When AgMgCl3 in R-3, #148 is calculated with PBEsol (remark: doubtful), the reciprocal of the direction-averaged inverse hole effective mass is 1.895 m0.
When Bi4Sb2Se9 in C2/m, #12 is calculated with rev-vdW-DF2 (remark: doubtful: the gap is so narrow that the bands may be inverted), the reciprocal of the direction-averaged inverse hole effective mass is 0.217 m0.
We ran r2SCAN on MgCa4TeS4 in Immm, #71 and found that its reciprocal of the direction-averaged inverse hole effective mass is 0.519 m0, its shear modulus (VRH average) is 37.62 GPa, its Young's modulus (Voigt–Reuss–Hill average) is 92.60 GPa, its Poisson's ratio (Voigt–Reuss–Hill average) is 0.231, its aggregate compressional wave velocity VP is 5.918 km s⁻¹ and its vt (polycrystal) is 3.502 km s⁻¹.
We ran r2SCAN on Mg3CaB16 in Pm, #6 and found that its reciprocal of the direction-averaged inverse hole effective mass is 0.446 m0 and its ΔE_mix vs. Pnma MgB4 and Pnma CaB4 is 16.34 meV/atom.